According to PET-MAD-S 1.6 (machine-learned potential), AuCu2Sn3 [P-3m1] has a formation energy of -0.04 eV/atom.